Computed values

formula, case, theory, "core-level Cu 2p3/2 binding energy (from the Fermi level, calibrated to one measured line) [eV]", core-level Cu 2p3/2 binding-energy shift (relative to the substrate's own line) [eV]
pristine Cu(111), "surface Cu atom (bonded to 9 Cu, and to Cl of the adsorbate; 0.1 Å above the adsorbate-free surface's top heavy atom) beside intact adsorbed CH3Cl, at a coverage of 1.14/nm²", PBEsol ΔSCF on r2SCAN+rVV10 geometries, 932.57, -0.24